formula; space group; case; theory; remark; result
Cd₂TeS; P4̄m2, no. 115; -; RPBE; -; θD from the mean sound velocity 172.6 K
Ga₂AlP₂As(112̄0) surface; P3m1, no. 156; 7.8-Å-thick slab; HSE06@PBE; -; electron affinity χ 3.9 eV
WMoGe₂Si₂(1 0 0) surface; C2/m, no. 12; 8.0-Å-thick slab; WC; -; near-Fermi-level density of states (DOS, window half-width ≈ 0.2 eV) 0.642 states/eV per atom
Bi₃SbSe₂Te₄(0 1 0) surface; Cm, no. 8; 8.6-Å-thick slab; DFT-PBEsol; -; E_vac − E_VBM 4.7 eV
VMo₂GeSi₅(0 1 0) surface; Cm, no. 8; 9.0-Å-thick slab; DFT (LDA); doubtful; work function Φ 4.4 eV
α-cristobalite SiO₂; -; neutral point defect Vac_Si, 24-atom supercell; DFT-PBE; -; M_tot per cell 4 μB
Mo₂SSe₃; P3m1, no. 156; biaxially strained by -0.75% in the (0001) plane; PBE+D3(BJ); -; "a 3.221 Å; cell parameter along the c axis 12.60 Å"
GaAl4P5; I-4; -; GFN1-xTB (tight binding); -; V/N 22 Å3/atom